{"formula": "AgSbF4", "sg": "No. 123", "xc": "DFT (LDA)", "heat of formation [eV per atom]": -2.0}